DFT results

Formula; Space group; System; Functional; Remark; Result
the reaction Ru(EtCp)2* → Ru(cyclo[C(CHCH3)CHCHCHCH])(EtCp)* + H* on Ru(0001) precovered with 7.5 O per nm²; -; 1.59 nm² cell; r2SCAN+rVV10//rev-vdW-DF2; "the same calculation in rev-vdW-DF2 missed its lab check on clean surfaces' barriers; the barrier may be too high, as the path starts above the reactants' lowest state"; "reaction barrier measured from the adsorbed reactant 0.93 eV; transition-state destabilisation relative to the clean surface, both energies referenced to the gas (positive = less stable) 0.76 eV"
gaseous RuI; -; name: ruthenium monoiodide; ωB97M-V//ωB97X-D3(BJ); -; "Ru 4d weight in the hole orbital created by vertical ionization 68 %; Ru 5s weight in the hole orbital created by vertical ionization 18 %; I 5p weight in the hole orbital created by vertical ionization 12 %; rms radius of the orbital vacated by ionization without geometry relaxation 1.5 angstrom"
zincblende aluminum arsenide; -; selenium dopant on an arsenic site (Se_As), charge +1, no free-carrier scattering; HSE06 (partly with r2SCAN force constants) + T-matrix and Boltzmann transport; "the same calculation in r2SCAN missed its lab check on dopants that give free carriers; the defect's scattering is probably a little low; the change in the bonds probably reaches beyond the atoms calculated"; defect concentration giving ΔκL/κL,0 = −10% at 300 K 7.8e+19 cm^-3
(101) face of alpha-cristobalite SiO2 carrying 4.9 hydroxyls per square nanometre as single silanols; -; "C atom (in C7H11HfO2; bonded to 3 C and Hf) of the adsorbed product of the step O-Hf(MeCp)2(OMe)* + H2O → O-Hf(MeCp)(OH)(OMe)* + MeCpH (earlier: Hf(MeCp)2Me(OMe) binds at O-H and loses Me as CH4), coverage 0.61 per nm²"; PBEsol ΔSCF on r2SCAN+rVV10 geometries; "not checked against measurements; the product may have lower forms"; core-level C 1s binding-energy shift (relative to C bonded to 3 C and Hf in gaseous Hf(MeCp)2Me(OMe)) 0.63 eV
clean (111) facet of Cu; -; "reaction Hf(OtBu)4 → Hf(OtBu)3* + OtBu* (Hf(OtBu)4 = tetrakis(tert-butoxo)hafnium) at a full inhibitor layer of ethanol (bound by EtOH → C2H5O* + ½ H2; 4.7 per nm²), less one molecule per cell,, 1.48 nm² cell"; rev-vdW-DF2//r2SCAN+rVV10; "not checked against measurements; includes a rearrangement of the surface; the inhibitors move aside, over an unknown barrier"; "ETS − E(separated reactants) 0.86 eV; activation energy Ea referenced to the adsorbed state 1.64 eV; increase in TS energy caused by the inhibitor, relative to the uninhibited surface, each at its best site 1.21 eV"
reaction ZnCl(NH2)(g) → ZnCl(g) + NH2(g); -; -; CCSD(T)//ωB97X-D3(BJ); not checked against measurements; bond dissociation energy at 0 K 3.63 eV
gallium arsenide; No. 216; As vacancy at the Ga-core 90° Shockley partial, Burgers vector 1/6⟨112⟩, line along ⟨110⟩, glide plane (111), core structure: glide set, with the double-period reconstruction, one defect per 16.0 Å of line; HSE06 on r2SCAN geometries; "the same calculation in r2SCAN missed its lab check in Si; includes the potential of a charged line, which depends on the cell"; "binding energy to the dislocation (positive = attractive) at a Fermi level 0.45 eV above the VBM 1.68 eV; binding energy to the dislocation (positive = attractive) at a Fermi level 1.19 eV above the VBM 1.15 eV"
gas-phase abstraction Ru(C6H6)(chd) + CH3 → Ru(cyclo[CH2CHCHCHCHCH])(C6H6) + CH4; -; chd: 1,3-cyclohexadiene; ωB97M-V//ωB97X-D3(BJ); -; "Eckart κ(T) for the highest transition state at T = 100 °C 5.3; Eckart κ(T) for the highest transition state at T = 200 °C 2.7; Eckart κ(T) for the highest transition state at T = 300 °C 1.9; Eckart κ(T) for the highest transition state at T = 400 °C 1.6"
HfCl3⁺ formation from gas-phase HfCl3Br (e⁻ + HfCl3Br → HfCl3⁺ + Br + 2e⁻); -; -; r2SCAN-D4//ωB97X-D3(BJ); not checked against measurements; thermochemical threshold at 0 K 12.35 eV
Zn in place of one Si atom in the top plane of the Co/Si-terminated CoSi(100) surface; -; -; r2SCAN+rVV10 on rescaled rev-vdW-DF2 geometries; "the same calculation in rev-vdW-DF2 missed its lab check on pure metals; the slab may have a lower magnetic state"; energy of the impurity at this site relative to the same kind of site 4.4 Å deep (negative means more stable here) -0.17 eV
reaction Co(tmeda)Cl* + AlH(CH3)2Cl* → Co(tmeda)(CH3)Cl* + AlH(CH3)Cl* on Al/Co-terminated CoAl(110); -; tmeda: tetramethylethylenediamine; harmonic transition-state theory on optB88-vdW//rev-vdW-DF2; "the same calculation in rev-vdW-DF2 missed its lab check on barriers; only an estimate, as no saddle converged"; "log10 of the site-normalized forward rate constant in s⁻¹ at unit coverages, 200 °C -1.1; log10 of the site-normalized forward rate constant in s⁻¹ at unit coverages, 300 °C 1.1; log10 of the site-normalized forward rate constant in s⁻¹ at unit coverages, 400 °C 2.6; log10(k_rev/s⁻¹) at 300 °C, per site at unit coverages 3.9"
gaseous Mn(allyl)⁺; -; sextet, cation of: (allyl)manganese; B2GP-PLYP-D3(BJ)//ωB97X-D3(BJ); the quartet is spin-contaminated, so the true gap may differ much; change in electronic energy from sextet to quartet 0.69 eV
gas-phase reaction SiMe(NMe2)3 + HF → SiMeF(NMe2)2 + HNMe2; -; -; PBE0-D3(BJ); not checked against measurements; "heat of reaction at 298 K (ΔH, negative if exothermic) -88.8 kJ mol⁻¹; reaction entropy change at 298 K, 1 bar 37 J/(mol K)"
one V atom on free-standing monolayer 1T-PtSe2 with one Se vacancy in the upper face; -; at the transition state for passing through; r2SCAN+rVV10; -; "z (mid-plane of the sheet = 0) -1.85 angstrom; QTAIM charge of V 1.20 e; d_min(V–Se) 2.32 angstrom; d_min(V–Pt) 2.77 angstrom; energy required to deform the sheet 1.23 eV"
amorphous form of InGaZnO4; -; "O atom (of a hydroxyl; neighbours Zn at 2.04 Å (which has 3 O), Ga at 2.06 Å (5 O), Ga at 2.20 Å (5 O); H at 0.977 Å; 0.98 Å from the defect) at interstitial H (charge -1; as a hydroxyl; nearest metals Ga at 2.2 Å, Zn at 2.4 Å, Ga at 2.4 Å, In at 2.9 Å and Ga at 3.0 Å)"; HSE06 on r2SCAN geometries; "such values missed their lab check; a learned potential made the glass; metals trap two of the electrons, and in HSE06 such forms are almost never as stable as charge +1; includes a lasting rearrangement of the glass"; "C_Q (e²qQ/h) of ¹⁷O -4.81 MHz; EFG asymmetry parameter η 0.58"
zinc blende AlN with Mg on 8.33% of the cation sites and O on 8.33% of the anion sites; -; stress-free, one quasi-random Al44Mg4N44O4 cell; r2SCAN+rVV10; -; "effective coordination number of O 3.8; average bond length of O 1.920 angstrom"
dissociative electron capture by gaseous CuF(OH) to form the CuF⁻ anion and neutral OH; -; -; ωB97M-V//ωB97X-D3(BJ); "not checked against measurements; the double hybrid and the other functionals disagree"; thermochemical threshold at 0 K 1.60 eV
antipolar orthorhombic HfO2 (Pbca) with 12.5% of the cations replaced by Y and 6.25% of the anions by F; -; stress-free, one quasi-random Hf28Y4O60F4 cell; HSE06 on r2SCAN+rVV10 geometries; not checked against measurements; "ΔE_HOMO relative to the polar Pca2_1 phase, aligned at the anions -0.07 eV; ΔEC relative to the polar Pca21 phase (aligned at the anions) -0.12 eV"
t-ZrO2 (101) slab in vacuum (P42/nmc, 5 cation layers); -; indexed on a 3.6 × 3.6 × 5.2 Å cell, with 1 HCl taken up on each face per 45 Å² cell; r2SCAN+rVV10; not checked against measurements; "effective coordination number (ECN) in cation layer 1 from the surface, top and bottom averaged 5.9; effective coordination number (ECN) in cation layer 2 from the surface, top and bottom averaged 6.7; effective coordination number (ECN) in cation layer 3 from the surface, top and bottom averaged 6.7"
α-alumina; -; silicon interstitial defect (Si_i); r2SCAN with HSE06 band edges; "a lower state may be missing; a charge may not be stable; an unsure finite-size correction; the host's gap may be too narrow"; "ε(4-/2-) − Ev 8.03 eV; Ec − ε(4-/2-) 0.08 eV"
Zr2Ag; No. 139; r2SCAN structure; hybrid DFT (HSE06); -; "areal ballistic conductance for transport normal to the (001) plane 0.366 ×10¹⁵ S/m²; areal ballistic conductance for transport normal to the (100) plane 0.389 ×10¹⁵ S/m²; areal ballistic conductance for transport normal to the (110) plane 0.371 ×10¹⁵ S/m²; areal ballistic conductance for transport normal to the (101) plane 0.384 ×10¹⁵ S/m²; areal ballistic conductance for transport normal to the (111) plane 0.374 ×10¹⁵ S/m²"
silicon carbodiimide nitride; No. 41; sodium interstitial defect (Na_i); DFT (r2SCAN); this charge state isn't settled; net atomic charge of Na from Bader analysis, defect charge state -1 0.89 e
amorphous Si3N4 surface with 4.3 NH2 nm⁻² and 4.3 NH nm⁻²; -; reaction NH2* + imidazole → N2C3H3* + NH3, 1.16 nm² cell; rev-vdW-DF2//r2SCAN+rVV10; "not checked against measurements; its edge-sharing tetrahedra may be unusually reactive; one patch of a glass that a learned potential made; other bonds change too; the slab has a lower form"; "reaction energy from the separated reactants to the adsorbed products -0.54 eV; E(separated products) − E(separated reactants) -0.39 eV; reaction energy for desorption of the gaseous product 0.15 eV"
gaseous GeF2(NH2)2; -; name: diaminodifluorogermane; ωB97M-V//ωB97X-D3(BJ); -; "germanium 4p content of the orbital containing the added electron in the relaxed negative ion 30 %; germanium 4s content of the orbital containing the added electron in the relaxed negative ion 26 %; fluorine 2p content of the orbital containing the added electron in the relaxed negative ion 16 %; nitrogen 2p content of the orbital containing the added electron in the relaxed negative ion 15 %; share of the attached electron's orbital in the relaxed anion not accounted for by the isolated atoms' occupied shells 6 %; RMS radius of the excess-electron orbital in the relaxed anion 1.9 angstrom"